First-principles data

Formula	System	Functional	Remark	log10 of the reaction rate per bond in 1/s from the Eyring equation at 80 °C with 1 M etchant
cleavage of the Ti–O bond by aqueous F⁻ in the Ti(OH)$_{3}$-OTi(OH)$_{3}$ cluster model of TiO$_{2}$	6 added explicit waters, c(etchant) = 1 mol/L, via initial addition of the new group to the metal	ωB97M-V/C-PCM//B3LYP-D4	this method missed its lab check; the change with temperature is unreliable; the metal has fewer neighbors than in many solids, so may react far more easily than its film; the metal may hold too few waters; ωB97M-V's barriers on metals are below measured ones; forms with a further bridge, which can be much lower, were left out	7.3
aqueous oxidation of the Si-As bond of SiH2(OH)-AsH2 (a cluster model of arsenic-doped silicon) by ClO⁻	+3 explicit H2O, 1 M etchant, 1-step oxidation	PBE0-D3(BJ)/SMD//B3LYP-D4	this method missed its lab check; the change with temperature is unreliable; only the oxidant's O transfer was searched, and its Cl transfer may be much faster	5.6
splitting of the silicon model compound SiH(SiH$_{3}$)$_{2}$-SiH$_{3}$ at the Si-Si bond by the HF$_{2}$⁻ anion in water	1 M etchant, no further explicit water, direct path not via an adduct	LC-ωPBE-D3(BJ)/SMD//B3LYP-D4	this method missed its lab check; the change with temperature is unreliable; B3LYP-D4 and ωB97M-V disagree, so the saddle may be misplaced; a lower path may exist; with so few waters the barrier may be far off	-3.7
NH$_{2}$O⁻ attack on cluster-modeled low-k organosilicate (Si(OH)$_{2}$F-CH$_{3}$) in water with Si-C bond rupture	extra explicit waters: 3, etchant: 1 M, mechanism: associative	PBE0-D3(BJ)/SMD//B3LYP-D4	this method missed its lab check; the change with temperature is unreliable; B3LYP-D4 and ωB97M-V disagree, so the saddle may be misplaced	-9.6